Calculated properties

Compound	Symmetry	Functional	Result
ordered LaPd<sub>2</sub>In<sub>0.5</sub>Ga<sub>0.5</sub>	P-3m1	r²SCAN	mean Bader charge (La) 1.55 e; mean Bader charge (Pd) -0.88 e; mean Bader charge (In) 0.28 e; mean Bader charge (Ga) 0.12 e
Ga1 Pt4 Zn7	P-1	r²SCAN	mean Bader charge (Pt) -0.92 e; mean Bader charge (Zn) 0.46 e; mean Bader charge (Ga) 0.47 e
La1 Te1	P6<sub>3</sub>/mmc	r²SCAN+rVV10	mean Bader charge (La) 1.39 e; mean Bader charge (Te) -1.39 e
Ir2 Mn1 Zn1	Fm-3m	r²SCAN	mean Bader charge (Mn) 0.98 e; mean Bader charge (Ir) -0.78 e; mean Bader charge (Zn) 0.57 e
C4H8AgBF4S2	P-1	r²SCAN+rVV10	mean Bader charge (Ag) 0.47 e; mean Bader charge (B) 2.51 e; mean Bader charge (C) -0.10 e; mean Bader charge (H) 0.10 e; mean Bader charge (S) 0.05 e; mean Bader charge (F) -0.87 e
LaNi5P3	Cmcm	r²SCAN	mean Bader charge (La) 1.58 e; mean Bader charge (Ni) 0.07 e; mean Bader charge (P) -0.65 e
Ge3 Li1 Sr2	Fmmm	r²SCAN	mean Bader charge (Li) 0.83 e; mean Bader charge (Sr) 1.37 e; mean Bader charge (Ge) -1.19 e
Li4 Mn1 Nb2 O12 W1	P1	r²SCAN+U	mean Bader charge (Li) 0.90 e; mean Bader charge (Mn) 2.05 e; mean Bader charge (Nb) 2.88 e; mean Bader charge (W) 3.24 e; mean Bader charge (O) -1.22 e
Mg1 Sc3 Zn4	I4/mmm	r²SCAN	mean Bader charge (Sc) 1.43 e; mean Bader charge (Mg) 1.53 e; mean Bader charge (Zn) -1.46 e
Fe6 Ir1 Rh1	P4/mmm	r²SCAN	mean Bader charge (Fe) 0.35 e; mean Bader charge (Rh) -0.87 e; mean Bader charge (Ir) -1.26 e
Pt2 Sr1 Ti2	I4/mmm	r²SCAN	mean Bader charge (Sr) 1.35 e; mean Bader charge (Ti) 1.37 e; mean Bader charge (Pt) -2.05 e
y-Y<sub>2</sub>Si<sub>2</sub>O<sub>7</sub>	-	r²SCAN	mean Bader charge (Y) 2.34 e; mean Bader charge (Si) 3.32 e; mean Bader charge (O) -1.62 e
P2 V1 W1	Pmc2<sub>1</sub>	r²SCAN	mean Bader charge (V) 1.17 e; mean Bader charge (W) 0.87 e; mean Bader charge (P) -1.02 e
C<sub>4</sub>H<sub>2</sub>CsN<sub>3</sub>O<sub>4</sub>	P2<sub>1</sub>/c	r²SCAN+rVV10	mean Bader charge (Cs) 0.91 e; mean Bader charge (C) 1.12 e; mean Bader charge (O) -1.26 e; mean Bader charge (N) -0.53 e; mean Bader charge (H) 0.61 e
Cl5 Co1 La4	C2/m	r²SCAN+rVV10	mean Bader charge (La) 1.49 e; mean Bader charge (Co) -1.91 e; mean Bader charge (Cl) -0.81 e
C<sub>16</sub>H<sub>13</sub>F<sub>6</sub>N<sub>5</sub>O	P1	r²SCAN+rVV10	mean Bader charge (C) 0.57 e; mean Bader charge (H) 0.10 e; mean Bader charge (O) -1.26 e; mean Bader charge (N) -1.03 e; mean Bader charge (F) -0.67 e
Ru5Rh7	Cmmm	r²SCAN	mean Bader charge (Ru) 0.14 e; mean Bader charge (Rh) -0.10 e
Al3 Cu1 V12	Pmmm	r²SCAN	mean Bader charge (V) 0.22 e; mean Bader charge (Cu) -1.32 e; mean Bader charge (Al) -0.45 e
Cu1 Ga3 Pt2	R-3c	r²SCAN	mean Bader charge (Pt) -1.00 e; mean Bader charge (Cu) -0.03 e; mean Bader charge (Ga) 0.68 e
Ce2YRu2	C2/c	r²SCAN	mean Bader charge (Ce) 0.73 e; mean Bader charge (Y) 1.52 e; mean Bader charge (Ru) -1.49 e
Hf4Pd15Au	P4/mmm	r²SCAN	mean Bader charge (Hf) 1.85 e; mean Bader charge (Pd) -0.48 e; mean Bader charge (Au) -0.23 e
Ge4 Ni2 Y3	C2/m	r²SCAN	mean Bader charge (Y) 1.63 e; mean Bader charge (Ni) -0.46 e; mean Bader charge (Ge) -0.99 e
C1 N2 Pb1	Pnma	r²SCAN+rVV10	mean Bader charge (Pb) 1.33 e; mean Bader charge (C) 1.73 e; mean Bader charge (N) -1.53 e
As1 Cu4	I4/m	r²SCAN	mean Bader charge (Cu) 0.10 e; mean Bader charge (As) -0.41 e
SrPd2Al3	Cmcm	r²SCAN	mean Bader charge (Sr) 1.33 e; mean Bader charge (Pd) -2.28 e; mean Bader charge (Al) 1.08 e
Ag1 Sr8	I4/mmm	r²SCAN	mean Bader charge (Sr) 0.29 e; mean Bader charge (Ag) -2.10 e
C12H9BrN2	P-1	r²SCAN+rVV10	mean Bader charge (C) 0.17 e; mean Bader charge (H) 0.14 e; mean Bader charge (N) -1.30 e; mean Bader charge (Br) -0.73 e
AlSb2O6	P321	r²SCAN	mean Bader charge (Al) 2.59 e; mean Bader charge (Sb) 2.80 e; mean Bader charge (O) -1.36 e
Cu4 Si4 Y1 Zr1	P4/mmm	r²SCAN	mean Bader charge (Y) 1.65 e; mean Bader charge (Zr) 1.62 e; mean Bader charge (Cu) -0.32 e; mean Bader charge (Si) -0.50 e
Fe8 Sc3 V1	R3m	r²SCAN	mean Bader charge (Sc) 1.44 e; mean Bader charge (V) 0.69 e; mean Bader charge (Fe) -0.63 e
Al1 Pd2 Sn1	P4/mmm	r²SCAN	mean Bader charge (Pd) -1.12 e; mean Bader charge (Al) 1.89 e; mean Bader charge (Sn) 0.36 e
ScMgRh4	F-43m	r²SCAN	mean Bader charge (Sc) 1.66 e; mean Bader charge (Mg) 1.61 e; mean Bader charge (Rh) -0.82 e